amorphous InGaZnO4, O atom (bonded to 2 In, 1 Ga and 1 Zn; 3.26 Å from the defect) at an O vacancy (charge +2; the missing O was bonded to 1 In, 1 Ga and 1 Zn; nearest metals Zn at 2.3 Å, In at 2.6 Å, Ga at 2.7 Å, Zn at 3.2 Å and In at 3.4 Å); LAK on r²SCAN geometries (remark: such values missed their lab check; a learned potential made the glass); electric quadrupole coupling constant C_Q of the O-17 nucleus: -1.26 MHz